amorphous indium-zinc oxide (1:1 In:Zn), O atom (bonded to 3 In and 1 Zn; 3.12 Å from the defect) at an O vacancy (charge 0; the missing O was bonded to 2 In and 1 Zn; nearest metals In at 1.7 Å, Zn at 1.7 Å, In at 1.8 Å, Zn at 3.4 Å and Zn at 3.5 Å) by HSE06 on r²SCAN geometries (remark: such values missed their lab check; a learned potential made the glass; the sign means little, as η is near 1) => oxygen-17 quadrupolar coupling C_Q -2.19 MHz